Computed values

Calculations on monoclinic La$_3$FeSn$_3$ [C2/m, no. 12] with DFT-r2SCAN yield a calculated band gap E$_g$ of 0.00 eV.